Simulation summary

When an O atom (neighbours In at 2.16 Å (which has 5 O), In at 2.21 Å (5 O), In at 2.32 Å (5 O), Zn at 2.48 Å (5 O); 1.65 Å from the defect) at an O vacancy (charge +2; the missing O was bonded to 3 In and 1 Zn; nearest metals In at 2.0 Å, Zn at 2.3 Å, In at 2.4 Å, In at 2.7 Å and In at 3.5 Å) in non-crystalline In-Zn oxide of metal composition In:Zn = 1:3 is calculated with r2SCAN ΔSCF (remark: not checked against measurements; a learned potential made the glass; includes a lasting rearrangement of the glass; without the cell's charged background, about 0.2 eV higher per unit of positive charge), the O 1s XPS binding energy shift vs. the mean over O atoms in the defect-free film is -0.18 eV.
We ran LAK ΔSCF on r2SCAN geometries on an O atom (bonded to 3 Al at 1.84 to 2.27 Å and 1 Pt at 2.12 Å; 2.5 Å into the amorphous Al2O3 from the electrode's outer plane) in a stack of amorphous Al2O3 sandwiched between two Pt(111) electrodes (remark: atoms' shifts narrowly missed their lab check; one small model of the interface; the shift's zero is unsure by a few tenths of an eV) and found that its O 1s peak shift toward higher binding energy from the average position in a-Al2O3 at 3 to 5.5 Å from the metal surface is -1.14 eV.
When an O atom (neighbours Ga at 1.91 Å (which has 5 O), Zn at 1.92 Å (5 O), Ga at 2.07 Å (5 O), Zn at 2.13 Å (5 O); 3.68 Å from the defect) at an O vacancy (charge 0; the missing O was bonded to 3 Ga; nearest metals Ga at 1.6 Å, Ga at 1.7 Å, Ga at 2.1 Å, Zn at 2.8 Å and Ga at 3.0 Å) in amorphous Ga-Zn oxide (Ga:Zn = 5:1) is calculated with r2SCAN ΔSCF (remark: not checked against measurements; a learned potential made the glass), the O 1s XPS binding energy shift vs. the mean over O atoms in the defect-free film is -1.16 eV.
We ran r2SCAN ΔSCF on HSE06 geometries on an O atom (bonded to 1 N at 1.45 Å, 1 Ga at 1.97 Å and 1 In at 2.13 Å; bonded to the added N; 1.6 Å into the amorphous InGaZnO4 from the interface) at an O vacancy with added N (charge +1; 2.2 Å into the amorphous InGaZnO4 from the interface) in a stack of atomistic model 2 of the all-amorphous SiO2-on-InGaZnO4 stack (remark: atoms' shifts narrowly missed their lab check; one small model of the interface; includes a wider rearrangement of the stack; atoms move off their sites) and found that its ΔBE(O 1s) vs. the interior mean of defect-free amorphous InGaZnO4 is 1.36 eV.
When an O atom (bonded to 1 Al at 1.79 Å, 1 Ga at 1.80 Å and 1 In at 2.23 Å; 2.4 Å from the defect's centre; 0.4 Å into the amorphous InGaZnO4 from the interface) at an O vacancy (charge +2; 0.2 Å into the amorphous InGaZnO4 from the interface) in a stack of amorphous Al2O3 on amorphous InGaZnO4 is calculated with HSE06 ΔSCF (remark: atoms' shifts narrowly missed their lab check; one small model of the interface; includes a wider rearrangement of the stack; not converged with the cell's size), the ΔBE(O 1s) vs. the interior mean of defect-free amorphous InGaZnO4 is 0.87 eV.
We ran LAK ΔSCF on r2SCAN geometries on the O atom (of those within 4 Å) whose 1s level changes most at an O vacancy holding two H (charge 0) in a-Ga2O3 (remark: not checked against measurements; a learned potential made the glass) and found that its average O 1s chemical shift from the mean oxygen binding energy in the defect-free film (8 sites) is -0.22 eV, its O 1s chemical shift with respect to the average O 1s binding energy in the defect-free film, lowest of 8 sites is -0.92 eV, its O 1s core-level shift (CLS) from the mean O 1s BE of the defect-free film, maximum across 8 sites is 0.97 eV and its site-to-site variation (1σ) in the O 1s core-level shift across 8 sites is 0.62 eV.
When an O atom (bonded to 4 In at 2.16 to 2.27 Å; 2.8 Å from the defect's centre; 4.8 Å into the amorphous In2O3 from the interface) at an O vacancy with added 2 F (charge 0; 5.5 Å into the amorphous In2O3 from the interface) in a stack of amorphous In2O3 with an amorphous HfO2 overlayer is calculated with HSE06 ΔSCF (remark: atoms' shifts narrowly missed their lab check; one small model of the interface; includes a wider rearrangement of the stack), the ΔBE(O 1s) vs. the interior mean of defect-free amorphous In2O3 is 0.62 eV.
When an O atom (bonded to H and C; accepting an H bond from O, donating an H bond to O) of intact adsorbed hexafluoroacetylacetone (enol) on hydroxylated monoclinic HfO2(001), with 7.6 bridging OH per nm² (coverage 0.95 per nm²) is calculated with r2SCAN ΔSCF on r2SCAN+rVV10 geometries (remark: not checked against measurements; at best metastable, as a reacted form is lower), the O 1s core-level shift (CLS) vs. O bonded to H and C in gas-phase Hhfac is -1.87 eV, the initial-state part of the O 1s shift (relative to O bonded to H and C in gaseous Hhfac) is -0.89 eV and the final-state (screening) part of the O 1s shift (relative to O bonded to H and C in gaseous Hhfac) is -0.98 eV.
When an O atom (bonded to 3 Hf at 2.03 to 2.16 Å; 2.5 Å from the defect's centre; 3.4 Å into the amorphous HfO2 from the SiO2/HfO2 interface nearest the channel's upper face) at an O vacancy (charge 0; 2.7 Å into the amorphous HfO2 from the SiO2/HfO2 interface nearest the channel's upper face) in a stack of HfO2/SiO2/Si(001) is calculated with r2SCAN ΔSCF on HSE06 geometries (remark: atoms' shifts narrowly missed their lab check; one small model of the interface), the O 1s core-level shift (CLS) referenced to the same atom in the defect-free cell is 0.00 eV.
We ran r2SCAN ΔSCF on r2SCAN+rVV10 geometries on an O atom (in C10H14IrO4; bonded to C; accepting 2 H bonds from O) of the adsorbed product of the step O-H* + Ir(acac)3 → O-Ir(acac)2* + Hacac on α-Al2O3 (0001) (hydroxylated, bridging OH: 15.3 nm⁻²) (adsorbed at an areal density of 0.73/nm²) (remark: not checked against measurements; the product may have lower forms) and found that its core-level O 1s binding-energy shift (relative to O bonded to C and Ir in gaseous Ir(acac)3) is -2.52 eV and its initial-state part of the O 1s shift (relative to O bonded to C and Ir in gaseous Ir(acac)3) is -2.01 eV.
When an O atom (bonded to 3 Hf at 2.03 to 2.11 Å; 2.5 Å from the defect's centre; 3.4 Å into the amorphous HfO2 from the interface) at interstitial O (charge -2; 2.8 Å into the amorphous HfO2 from the interface) in a stack of amorphous SiO2 with an amorphous HfO2 overlayer is calculated with PBEsol ΔSCF on HSE06 geometries (remark: atoms' shifts narrowly missed their lab check; one small model of the interface; includes a wider rearrangement of the stack; atoms move off their sites), the O 1s core-level shift (CLS) referenced to the same atom in the defect-free cell is -0.10 eV, the O 1s chemical shift due to initial-state effects, relative to the same atom in the defect-free system is -0.34 eV and the final-state (screening) contribution to the O 1s binding energy shift relative to the same atom in the defect-free structure is 0.24 eV.
We ran r2SCAN ΔSCF on HSE06 geometries on an O atom (bonded to 1 H at 1.00 Å, 2 Zn at 2.04 to 2.05 Å and 1 In at 2.14 Å; bonded to the added H; 2.2 Å into the amorphous InGaZn4O7 from the interface) at an O vacancy with added 2 H (charge +4; 2.0 Å into the amorphous InGaZn4O7 from the interface) in a stack of amorphous HfO2 on amorphous InGaZn4O7 (remark: atoms' shifts narrowly missed their lab check; one small model of the interface; includes a wider rearrangement of the stack; the passivant doesn't stay bonded at the defect) and found that its O 1s core-level shift (CLS) referenced to the same atom in the defect-free cell is 2.42 eV.
We ran r2SCAN ΔSCF on r2SCAN+rVV10 geometries on an O atom (bonded to C, and to Ti of the surface) of intact adsorbed HCOOH on chlorinated rutile TiO2(110), with 2.6 terminal Cl and 2.6 bridging Cl per nm² (adsorbed at an areal density of 0.87/nm²) (remark: not checked against measurements) and found that its O 1s core-level shift (CLS) from the line of O bound to C in gas-phase HCOOH is -0.10 eV, its initial-state contribution to the O 1s core-level shift relative to O bonded to C in gas-phase HCOOH is 2.14 eV and its final-state effect on the O 1s core-electron binding energy shift from O bonded to C in gaseous HCOOH is -2.24 eV.
We ran HSE06 ΔSCF on r2SCAN geometries on an O atom (neighbours Ga at 1.98 Å (which has 5 O), In at 2.14 Å (5 O), In at 2.18 Å (6 O), In at 2.27 Å (6 O)) in amorphous In-Ga oxide (In:Ga = 2:1) (defect-free, quenched sample 8) (remark: not checked against measurements; a learned potential made the glass) and found that its O 1s XPS binding energy shift vs. the mean over O atoms in the defect-free film is -0.17 eV.
When an O atom (bonded to 2 Si at 1.59 to 1.71 Å with an angle of 144°; 3.0 Å from the defect's centre; 1.6 Å into the amorphous SiO2 from the interface) at a regular Si-Si bond with added N (charge -1; 1.0 Å into the Si from the interface) in a stack of nitrided Si(001)/SiO2 stack is calculated with PBEsol ΔSCF on HSE06 geometries (remark: atoms' shifts narrowly missed their lab check; one small model of the interface), the ΔBE(O 1s) vs. the interior mean of defect-free amorphous SiO2 is -1.72 eV, the O 1s core-level shift in the initial-state approximation, relative to the average for atoms inside the amorphous SiO2 in the absence of the defect is -1.09 eV and the final-state term in ΔE_B(O 1s), taking the interior mean of the defect-free amorphous SiO2 as zero is -0.63 eV.
When an O atom (bonded to 3 Al at 1.77 to 1.86 Å; 3.1 Å from the defect's centre; 3.0 Å into the amorphous Al2O3 from the interface at the Si face (0001) of 4H-SiC) at an O vacancy (charge +2; 2.9 Å into the amorphous Al2O3 from the interface at the Si face (0001) of 4H-SiC) in a stack of Al2O3 on (0001) 4H-SiC is calculated with PBEsol ΔSCF on HSE06 geometries (remark: atoms' shifts narrowly missed their lab check; one small model of the interface; includes a wider rearrangement of the stack; atoms move off their sites), the ΔBE(O 1s) vs. the interior mean of defect-free amorphous Al2O3 is 0.60 eV, the O 1s core-level shift in the initial-state approximation, relative to the average for atoms inside the amorphous Al2O3 in the absence of the defect is 0.73 eV and the final-state term in ΔE_B(O 1s), taking the interior mean of the defect-free amorphous Al2O3 as zero is -0.13 eV.
We ran PBEsol ΔSCF on HSE06 geometries on an O atom (bonded to 2 Al at 1.83 to 1.89 Å and 1 Ga at 1.91 Å; 2.5 Å from the defect's centre; 1.0 Å into the amorphous Al2O3 from the interface at the Ga face (0001) of Al0.25Ga0.75N) at an O vacancy (charge 0; 3.0 Å into the amorphous Al2O3 from the interface at the Ga face (0001) of Al0.25Ga0.75N) in a stack of Al2O3/Al0.25Ga0.75N(0001) stack (remark: atoms' shifts narrowly missed their lab check; one small model of the interface; the glass has partly ordered) and found that its ΔBE(O 1s) vs. the interior mean of defect-free amorphous Al2O3 is -0.85 eV, its O 1s core-level shift in the initial-state approximation, relative to the average for atoms inside the amorphous Al2O3 in the absence of the defect is -0.10 eV and its final-state term in ΔE_B(O 1s), taking the interior mean of the defect-free amorphous Al2O3 as zero is -0.75 eV.
When an O atom (in CO; bonded to C, and to W of the surface; one of 2 alike) of the adsorbed product of the step Co(C5H5)(CO)* → Co(C5H5)* + CO* (earlier: CoCp(CO)2 dissociates at its bond to CO) on bare W(110) (coverage 0.88 per nm²) is calculated with RPBE ΔSCF on r2SCAN+rVV10 geometries (remark: not checked against measurements; the product may have lower forms), the ΔE_B(O 1s) + Φ(adsorbate-free surface), relative to gaseous (C5H5)Co(CO)2, O bonded to C is -3.14 eV.
When S-site O paired with Mo-site Ta (O_S–Ta_Mo) in 2H-MoS2 (2H polytype, at the measured lattice, charge -1, atom: O with 1 Ta at 2.06 Å and 2 Mo at 2.08 Å, part of the defect) is calculated with r2SCAN ΔSCF (remark: such values missed their lab check), the O 1s core-level binding energy shift relative to substitutional O on the S site in charge state 0 is -0.51 eV, the O 1s initial-state CLS vs. O_S (q = 0) is -0.66 eV and the final-state component of the O 1s CLS (vs. O_S with q = 0) is 0.15 eV.
When an O atom (bonded to 3 Hf at 2.03 to 2.08 Å; 0.2 Å from the defect's centre; 4.2 Å into the monoclinic HfO2(010) from the electrode's outer plane) at an O vacancy (4.1 Å into the monoclinic HfO2(010) from the electrode's outer plane) in a stack of m-phase HfO2(010) film between TiN(001) contacts with 7.5 added oxygen atoms per square nanometer is calculated with r2SCAN ΔSCF (remark: atoms' shifts narrowly missed their lab check; one small model of the interface; includes a wider rearrangement of the stack; atoms move off their sites; the defect has rebonded away from its first site; a lower structure may be missing; the shift's zero is unsure by a few tenths of an eV), the O 1s CLS vs. the average BE 3–5.5 Å from the metal in defect-free m-HfO2(010) is 0.01 eV.
When an O atom (neighbours Zn at 1.95 Å (which has 4 O), Ga at 1.95 Å (4 O), Zn at 1.97 Å (4 O), Ga at 2.03 Å (4 O); 2.38 Å from the defect) at an O vacancy holding one H (charge -1; as H on metal; the missing O was bonded to 2 Ga and 1 Zn; nearest metals Ga at 1.4 Å, Zn at 1.9 Å, Ga at 2.3 Å, Ga at 3.0 Å and Zn at 3.4 Å) in amorphous InGaZnO4 is calculated with HSE06 ΔSCF on r2SCAN geometries (remark: not checked against measurements; a learned potential made the glass; it may ionize in a larger cell; metals trap two of the electrons, and in HSE06 such forms are almost never as stable as charge +1; without the cell's charged background, about 0.2 eV higher per unit of positive charge), the O 1s XPS binding energy shift vs. the mean over O atoms in the defect-free film is 0.10 eV.
We ran LAK ΔSCF on r2SCAN geometries on an O atom (of a hydroxyl; neighbours Ga at 1.87 Å (which has 4 O), In at 2.37 Å (6 O); H at 0.970 Å; 0.97 Å from the defect) at interstitial H (charge -1; as a hydroxyl; nearest metals Ga at 2.4 Å, In at 2.7 Å, Ga at 3.0 Å, Ga at 3.3 Å and Ga at 3.4 Å) in amorphous In-Ga-Zn oxide (In:Ga:Zn = 1:4:1) (remark: a learned potential made the glass; metals trap two of the electrons, and in HSE06 such forms are almost never as stable as charge +1; includes a lasting rearrangement of the glass; without the cell's charged background, about 0.2 eV higher per unit of positive charge) and found that its O 1s XPS binding energy shift vs. the mean over O atoms in the defect-free film is 1.39 eV.
We ran HSE06 ΔSCF on an O atom (bonded to 1 Si at 1.60 Å and 1 Ga at 1.81 Å with an angle of 120°; 3.1 Å from the defect's centre; 1.0 Å into the amorphous SiO2 from the interface at the metal face (0001) of Al0.25Ga0.75N) at a Ga dangling bond (backed by three N) (charge -1; 0.2 Å into the Al0.25Ga0.75N from the interface at the metal face (0001) of Al0.25Ga0.75N) in a stack of slab of Al0.25Ga0.75N with SiO2-covered polar faces (remark: atoms' shifts narrowly missed their lab check; one small model of the interface) and found that its O 1s core-level shift (CLS) referenced to the same atom in the defect-free cell is -0.60 eV.
When an O atom (bonded to C, and to Pd of the surface) of intact adsorbed Mo(CO)6 on clean Pd(111) (adsorbed at an areal density of 0.95/nm²) is calculated with RPBE ΔSCF on r2SCAN+rVV10 geometries (remark: not checked against measurements; at best metastable, as a reacted form is lower), the core-level shift (CLS) of O 1s, after addition of the surface's pre-adsorption work function, with respect to O bound to C in the free hexacarbonylmolybdenum(0) molecule is -3.75 eV.